La2Ru6SiGe3 (P-6m2) by optB88-vdW (remark: doubtful: it includes the strain energy of another functional's geometry) → energy of mixing from LaRu3Ge2 and LaRu3Si2 in the P6/mmm structure 1.509 meV/atom
La2Ru6Si3Ge (P-6m2) by optB88-vdW (remark: doubtful: it includes the strain energy of another functional's geometry) → energy of mixing from LaRu3Ge2 and LaRu3Si2 in the P6/mmm structure 1.237 meV/atom
LaRu3SiGe (P63/mmc) by PET-OMAD-S (machine-learned potential) (remark: doubtful: the cell and its end members may not have kept one structure) → energy of mixing from LaRu3Ge2 and LaRu3Si2 in the P6/mmm structure 8.006 meV/atom